With r2SCAN meta-GGA, we obtain for a neutral Au-on-La antisite in La2Au6Al in P-3m1 (27-atom cell) (remark: doubtful: the result may have an error that comes from the set-up or the analysis) a mean radial displacement of the defect's first coordination shell (positive outward) of -0.046 Å.
Calculations on the (111) surface of Hf6Al2N in Fm-3m (10.0 Å film) with DFT (PBEsol) yield a work function Φ of 4.29 eV.
With PET-MAD-S 1.6 (machine-learned potential), we obtain for a neutral Nb-on-Pd antisite in tetragonal TaNb6Pd in I4/mmm, no. 139 (32-atom cell, from the pure elements) a defect formation energy of 0.13 eV.
Calculations on a neutral missing B atom in tetragonal Ti3B2 in P4/mbm, no. 127 (30-atom cell, B-rich) with DFT (PBEsol) yield a defect formation energy of 2.91 eV.